| Crystal | Space group | System | Theory | Remark | Result |
|---|---|---|---|---|---|
| Mg₃PdCu | Cmcm, orthorhombic | - | r²SCAN | - | lattice constant a 4.476 Å; lattice constant b 16.81 Å; lattice constant c 4.474 Å |
| K5AuCl4 | C2/m | (110) surface, 12.6 Å film | HSE06 | - | electron affinity 1.41 eV |
| SrAl₂Te₄ | I422, tetragonal | neutral vacancy on the aluminum sublattice (V_{Al}), supercell size: 28 atoms | PBEsol | doubtful | net spin moment of the cell 0.469 μB; largest spin moment on one atom 0.077 μB |
| Nb₂Mo₂S₃Se₅ | P3m1, trigonal | substitutional tellurium on the selenium site (Te_{Se}) (site 2 of 5), 1 of 15 replaced | HSE06 | doubtful: it includes the strain energy of another functional's geometry | substitution energy 0.61 eV |